Computed values

TaNiGa in F-43m, (1 0 0) surface, outermost layer Ni, subsurface TaGa and, on the other side, outermost layer TaGa, subsurface Ni by r2SCAN -> mean surface energy 2.65 J/m², mean tensile surface stress averaged over directions 2.6 N/m
Pd2As in Cmc21, (001) surface, ending in Pd over Pd and Pd and, on the other side, ending in Pd over As by r2SCAN -> mean surface energy 1.24 J/m², mean tensile surface stress averaged over directions 1.9 N/m
Nb5N6 in P63/mcm, (10-10) surface, outermost layer NbN2, subsurface Nb2N2 and, on the other side, outermost layer Nb2N2, subsurface Nb2N2 by r2SCAN -> mean surface energy 2.56 J/m², mean tensile surface stress averaged over directions 0.1 N/m
La2Ir3Ge5 in Ibam, (1 1 0) surface, outermost layer a half layer of La, subsurface Ge and, on the other side, outermost layer a half layer of La, subsurface 2 Ge by r2SCAN -> mean surface energy 1.39 J/m², mean tensile surface stress averaged over directions 0.7 N/m
Sc4BBi2 in I4/mmm, (1 0 1) surface, outermost layer a half layer of Bi, subsurface Sc by r2SCAN -> mean surface energy 1.14 J/m², mean tensile surface stress averaged over directions 0.9 N/m
Mn3Co20B6 in Fm-3m, (1 1 1) surface, outermost layer Co, subsurface MnCo6 and, on the other side, outermost layer Mn, subsurface 3 B by r2SCAN -> mean surface energy 2.37 J/m², mean tensile surface stress averaged over directions 2.2 N/m
Ag2HgSiTe2Se2 in Fmm2, (1 0 1) surface, outermost layer Se, subsurface Si and, on the other side, outermost layer 2 Te, subsurface Se by r2SCAN+rVV10 -> mean surface energy 0.39 J/m², mean tensile surface stress averaged over directions 0.0 N/m
Zr2Co12P7 in P-6, (11-20) surface, outermost layer CoP, subsurface P and, on the other side, outermost layer Co, subsurface Zr2P, Co, CoP and CoP by r2SCAN -> mean surface energy 2.42 J/m², mean tensile surface stress averaged over directions 1.2 N/m
Fe2AlGe in P4/mmm, (1 0 0) surface, outermost layer FeAl, subsurface FeGe and, on the other side, outermost layer FeGe, subsurface FeAl by r2SCAN -> mean surface energy 1.40 J/m², mean tensile surface stress averaged over directions 2.0 N/m
AgCuHgGeTe4 in I-4, (1 1 2) surface, outermost layer Te, subsurface Te, Te, Te and AgCuHgGe and, on the other side, outermost layer AgCuHgGe, subsurface Te by r2SCAN+rVV10 -> mean surface energy 0.46 J/m², mean tensile surface stress averaged over directions 0.4 N/m
BaMg2Pt2 in I4/mmm, (101) surface, ending in Ba over Mg and, on the other side, ending in Mg over Pt by r2SCAN -> mean surface energy 0.99 J/m², mean tensile surface stress averaged over directions 0.8 N/m
eta-carbide-type Ti3Cu3O, (1 1 0) surface, outermost layer a half layer of Cu, subsurface 2 Ti and, on the other side, outermost layer a half layer of Cu, subsurface Ti2Cu3O by r2SCAN -> mean surface energy 1.99 J/m², mean tensile surface stress averaged over directions 1.5 N/m
Pd3In in Pm-3m, (110) surface, ending in PdIn over 2 Pd and, on the other side, ending in 2 Pd over PdIn by r2SCAN -> mean surface energy 1.47 J/m², mean tensile surface stress averaged over directions 1.1 N/m
YbCu4Cd in F-43m, (1 1 1) surface, outermost layer a half layer of Cd, subsurface Cu and, on the other side, outermost layer a half layer of Cd, subsurface 3 Cu by r2SCAN -> mean surface energy 1.38 J/m², mean tensile surface stress averaged over directions 0.8 N/m
PdAuF4 in C2/c, (1 1 -1) surface, outermost layer F, subsurface F and PdF and, on the other side, outermost layer F, subsurface Au by r2SCAN -> mean surface energy 0.22 J/m², mean tensile surface stress averaged over directions 0.2 N/m
La2RuIr3P4 in P-4m2, (1 0 0) surface, outermost layer LaRuIrP2, subsurface LaIr2P2 and, on the other side, outermost layer LaIr2P2, subsurface LaRuIrP2 by r2SCAN -> mean surface energy 1.28 J/m², mean tensile surface stress averaged over directions 2.7 N/m
MnFe3B4 in Pmm2, (1 1 1) surface, outermost layer 2 B, subsurface 2 Fe and, on the other side, outermost layer 2 B, subsurface MnFe by r2SCAN -> mean surface energy 2.23 J/m², mean tensile surface stress averaged over directions 4.2 N/m
Ba6Ni5O15 in R32, (10-11) surface, outermost layer O, subsurface BaNi and, on the other side, outermost layer O, subsurface BaO by r2SCAN+U -> mean surface energy 0.90 J/m², filled surface states above valence top 0.16 eV, empty surface states below conduction bottom 0.56 eV, mean tensile surface stress averaged over directions 0.4 N/m
CuPt-type In0.5Ga0.5P, (01-18) surface, outermost layer P, subsurface InGaP and, on the other side, outermost layer InGaP, subsurface P by r2SCAN -> mean surface energy 0.74 J/m², mean tensile surface stress averaged over directions 0.5 N/m
LaCuZn2 in Cmcm, (001) surface, ending in half a plane of Zn over Zn and, on the other side, ending in half a plane of Zn over LaCu by r2SCAN -> mean surface energy 1.16 J/m², mean tensile surface stress averaged over directions 0.4 N/m
YScAu6 in Pmm2, (010) surface, ending in half a plane of Au over ScAu and, on the other side, ending in half a plane of Au over YAu by r2SCAN -> mean surface energy 1.14 J/m², mean tensile surface stress averaged over directions 0.9 N/m
Co2CrGa in Fm-3m, (1 1 1) surface, outermost layer a half layer of Co, subsurface Cr and, on the other side, outermost layer a half layer of Co, subsurface Ga by r2SCAN -> mean surface energy 2.62 J/m², mean tensile surface stress averaged over directions 0.2 N/m
C15 ZrMo2 in Fd-3m, (110) surface, ending in Mo over ZrMo and, on the other side, ending in ZrMo over Mo by r2SCAN -> mean surface energy 2.80 J/m², mean tensile surface stress averaged over directions 2.1 N/m
Sc4P3S in Cmmm, (0 1 0) surface, outermost layer Sc2P2, subsurface Sc2PS and, on the other side, outermost layer Sc2PS, subsurface Sc2P2 by r2SCAN -> mean surface energy 0.81 J/m², mean tensile surface stress averaged over directions 1.7 N/m
Hf3Fe2Si3 in Cmcm, (0 0 1) surface, outermost layer HfSi, subsurface Hf and, on the other side, outermost layer Hf, subsurface Fe by r2SCAN -> mean surface energy 2.36 J/m², mean tensile surface stress averaged over directions 1.2 N/m
tetragonal PbTiO3 in P4mm, (1 0 0) surface, outermost layer PbO, subsurface TiO2 and, on the other side, outermost layer TiO2, subsurface PbO by r2SCAN -> mean surface energy 0.83 J/m², mean tensile surface stress averaged over directions 1.7 N/m
MnCrGeO6 in P42nm, (1 0 0) surface, outermost layer 3 O, subsurface MnCrGe by r2SCAN+U -> mean surface energy 1.32 J/m², filled surface states above valence top 0.53 eV, mean tensile surface stress averaged over directions 1.5 N/m
Y5Ir2In4 in Pbam, (1 1 0) surface, outermost layer a half layer of In, subsurface YIr and, on the other side, outermost layer a half layer of In, subsurface In by r2SCAN -> mean surface energy 1.21 J/m², mean tensile surface stress averaged over directions 0.3 N/m
Sc6IrTe2 in P-62m, (11-20) surface, outermost layer Sc, subsurface 2 Sc and, on the other side, outermost layer 2 Sc, subsurface IrTe2 by r2SCAN -> mean surface energy 0.91 J/m², mean tensile surface stress averaged over directions 0.5 N/m
Ti6In2O in C2/m, (001) surface, ending in O over TiIn and, on the other side, ending in TiIn over 2 Ti by r2SCAN -> mean surface energy 1.59 J/m², mean tensile surface stress averaged over directions 0.7 N/m
Zn3TeS2 in Cc, (1 0 1) surface, outermost layer Zn, subsurface ZnTeS2 by r2SCAN -> mean surface energy 0.40 J/m², mean tensile surface stress averaged over directions 0.3 N/m
TiNbO4 in Cm, (001) surface, ending in half a plane of Nb over TiO and, on the other side, ending in half a plane of Nb over O by r2SCAN -> mean surface energy 1.35 J/m², mean tensile surface stress averaged over directions 0.5 N/m